* Hf2Ti2VN5 in No. 160: GGA-PBE D(E) averaged from about 0.2 eV below to about 0.2 eV above E_F 0.464 states/eV per atom
* HfMoC in No. 157: PET-MAD-S 1.6 (machine-learned potential) (remark: without LO-TO splitting) highest Γ-point phonon frequency 604 cm⁻¹